Calculated properties

formula	symmetry	case	method	work function [eV]
HfTiTaC2N (10-10)	P63mc, #186	-	r²SCAN	3.48
V2MoRu (111)	Fm-3m, #225	-	r²SCAN+rVV10	3.88
Rh11PdIn20Ga4Te4 (100)	Amm2, #38	-	r²SCAN	4.16
Ti2TaC2N (01-12)	P-3m1, #164	-	r²SCAN	3.34
beta-NbPd3 (010)	Pmmn, #59	-	r²SCAN	4.77
Ti2Co2AlSi (100)	P21/m, #11	-	r²SCAN	3.39
h-TiAl2 (010)	-	-	r²SCAN	4.24
Ti3C (0001)	R-3m, #166	-	r²SCAN	4.78
B2 RhBe (110)	-	-	r²SCAN	4.89
Pd20Te7 (01-12)	R-3, #148	-	r²SCAN	4.74
Zr14Nb3C16O2	P-3m1	(0001) surface	r²SCAN	5.28
Ni4Pd2In2N (100)	I4/mmm, #139	no spin	r²SCAN	4.64